Calculated properties

According to r²SCAN, Y2FeC4 [Ibam] has a magnetic moment per atom of 0.00 μB per atom.

According to r²SCAN, Rb3Er(PO4)2 [P-3m1] (remark: has imaginary modes) has a highest polar LO phonon frequency of 1165 1/cm.

At the r2SCAN and PBEsol+U level, BaNd2MnS5 [I4/mcm] shows a frequency of the most intense IR-active phonon of 129 1/cm, an absolute infrared intensity of the most intense band of 1152 km/mol, an IR intensity summed over all modes of 4310 km/mol and a highest polar LO phonon frequency of 406 1/cm.

At the r2SCAN+rVV10 and HSE06 level, CuCdCl4·4H2O [P-1] shows a highest polar LO phonon frequency of 3674 1/cm.

According to HSE, LaBSe3 [Pna21] has an optical dielectric constant of 6.59, a refraction index of 2.57, a linear birefringence of 0.124, a sub-gap reflectivity R of 0.193 and an electronic polarizability of 18.9 Å³ per formula unit.

At the r²SCAN level, LaY3O6 [C2] shows a NLO coefficient d_powder of 0.36 pm/V, a largest second-harmonic generation d coefficient for all-parallel polarisations of 0.62 pm/V and a Miller δ of 0.016 pm/V.

According to PBEsol+U, Sr2Ir3O8 [C2/m] has a static ε_r of 14.8.

According to r²SCAN, Bi3TiNbO9 [I4mm] (remark: has imaginary modes) has a frequency of the most unstable phonon mode of -194 1/cm, a highest phonon frequency ω_max of 983 1/cm and a frequency of the uppermost LO branch as q → 0 of 837 1/cm.

At the HSE level, BaV4O8 [C2/m] shows an optical dielectric constant of 4.28, a refraction index of 2.07, a linear birefringence of 0.633, a sub-gap reflectivity R of 0.121 and an electronic polarizability of 23.6 Å³ per formula unit.

At the r2SCAN+rVV10 level, MgSc2Te4 [Fd-3m] shows a minimum Mg–Te interatomic distance of 2.76 Å and a minimum Sc–Te interatomic distance of 2.93 Å.

At the r2SCAN+rVV10 level, CdSnSbP [I212121] (at 300 K) shows a single-grain lattice thermal conductivity κ_l (a axis, 100 nm grain) of 2.4 W m⁻¹ K⁻¹, a lattice thermal conductivity along the b axis within a single 100 nm grain of 2.9 W m⁻¹ K⁻¹ and an intragrain lattice thermal conductivity along c for a grain size of 100 nm of 2.0 W m⁻¹ K⁻¹.

According to r2SCAN+U, Y2CrSbO7 [Imma] has an RMS atomic displacement (Sb, a axis, 298 K) of 0.048 Å, an RMS atomic displacement (Sb, b axis, 298 K) of 0.047 Å, a root mean square atomic displacement (Sb, ∥ c, 298 K) of 0.049 Å, an RMS atomic displacement (O, a axis, 298 K) of 0.071 Å, an RMS atomic displacement (O, b axis, 298 K) of 0.072 Å and a root mean square atomic displacement (O, ∥ c, 298 K) of 0.071 Å.